Computed values

* FeTaNbS6 (space group P1): BEEF-vdW energy relative to the composition-weighted average of FeTa2S6 and FeNb2S6 in their Cm forms -0.400 meV atom⁻¹